DFT results

When GaAlTe3 [Cc] is calculated with DFT (r2SCAN), the directionally averaged hole effective mass (harmonic mean) is 0.357 m_e.
We ran hybrid DFT (HSE06) on the neutral silver vacancy (site 3 of 3) in trigonal Cu₄Ag₅ [P3̄m1, #164] (36-atom cell) and found that its density of states within about 0.4 eV of the Fermi energy is 0.236 states/eV per atom.
We ran optPBE-vdW on trigonal Cd₂PbSTe₂ [P3m1, #156] and found that its calculated maximum bandgap in the neighbourhood of the Fermi energy is 0.666 eV and its calculated energy separation between the highest filled and lowest empty states is 0.666 eV.
When an atomically thin sheet of monoclinic AsSeCl [C2/m, #12] (3 layers) is calculated with r2SCAN+D3(BJ), the electron affinity χ is 4.90 eV.
We ran DFT-PBEsol on monoclinic Ni₅V [C2/m, #12] and found that its Debye temperature from elastic constants is 519.1 K.
We ran hybrid DFT (HSE06) on a neutral O vacancy (next to 3 Mg and 1 Zn) in MgZnO2 [P63mc] (32-atom cell) and found that its calculated maximum bandgap in the neighbourhood of the Fermi energy is 2.264 eV and its calculated energy separation between the highest filled and lowest empty states is 2.264 eV. In the lab, Mg0.5Zn0.5O (alloy) shows a band gap of 4.5 eV (film, metastable solid solution).
We ran hybrid DFT (HSE06) on gallium substituting for aluminum (8-fold site) in orthorhombic Al₃Pd₅ [Pbam, #55] (1 in 12) and found that its substitutional energy is 0.57 eV.
We ran TASK on the (010) surface of In3AsS2 [Immm] (11.1 Å film) (remark: doubtful) and found that its density of states within about 0.2 eV of the Fermi energy is 0.162 states/eV per atom.
When Si substituting for C in Y2CSe [P63/mmc] (1 in 8) is calculated with DFT-PBEsol, the substitutional energy is 0.51 eV.
We ran DFT-PBEsol on a neutral H interstitial in Sc2IrCo [P4/mmm] (32-atom cell) and found that its density of states within about 0.4 eV of the Fermi energy is 0.408 states/eV per atom, its spin polarisation near the Fermi level is 14.64 %, its total spin moment ms of the cell is 2.349 Bohr magnetons and its largest atomic spin magnetic moment is 0.485 Bohr magnetons.
We ran optB88-vdW on hafnium substituting for zirconium in tetragonal CoFeZr₄ [I422, #97] (1 in 16) and found that its density of states within about 0.4 eV of the Fermi energy is 1.054 states/eV per atom.
We ran DFT (r2SCAN) on a neutral germanium-on-silicon antisite defect (next to 3 Ge, 3 Mo, 2 Si and 2 W) in orthorhombic MoWGe₂Si₂ [Amm2, #38] (36-atom cell) and found that its average nearest-neighbor outward relaxation at the defect site is 0.024 angstrom and its maximum host-atom displacement Δr_max is 0.032 angstrom.